DFT results

Formula & System & Theory & Remark & N(film)–Ni(electrode) contacts per unit interface area [per nm²] & Minimum d(N–Ni) across the interface (film N, electrode Ni) [Å] & Mean separation of film N and electrode Ni atoms in contact across the interface [Å] & Ga(film)–Ni(electrode) contacts per unit interface area [per nm²] & Minimum d(Ga–Ni) across the interface (film Ga, electrode Ni) [Å] & Mean separation of film Ga and electrode Ni atoms in contact across the interface [Å] \\
\hline
hexagonal wurtzite Ga$_{0.67}$Sc$_{0.33}$N(0001) slab between the Ni-terminated (001) surfaces of two NiAl electrodes shorted together & 8 cation planes thick, ordered alloy with zigzag chains of the rarer cation, CsCl-type NiAl strained to fit the film, abrupt single-domain model, at the interface that the polarization points away from & r2SCAN+rVV10 & not checked against measurements & 11.7 & 1.84 & 1.94 & 5.9 & 2.65 & 2.74 \\